Calculated properties

| compound | symmetry | system | method | energy relative to the unstrained structure [meV atom⁻¹] | tension-positive uniaxial stress [GPa] |
|---|---|---|---|---|---|
| ordered Sc0.5Al0.5N | R3m | uniaxial [0001] strain of +3%, laterally clamped | PET-MAD-S 1.6 (machine-learned potential) | 11.68 | 9.938 |